First-principles data

compound; symmetry; system; functional; result
rhombohedral BaTiO3; R3m; interstitial Cr; DD-RSH-CAM; nearest-neighbour Cr–O distance, charge state 0 1.96 angstrom
YAG (yttrium aluminum garnet); -; chromium in an interstitial position (Crᵢ); r²SCAN; "nearest-neighbour Cr–O distance, charge state +5 1.64 angstrom; nearest-neighbour Cr–O distance, charge state +4 1.76 angstrom; nearest-neighbour Cr–O distance, charge state +3 1.82 angstrom; nearest-neighbour Cr–O distance, charge state +2 1.88 angstrom; nearest-neighbour Cr–O distance, charge state +1 1.91 angstrom"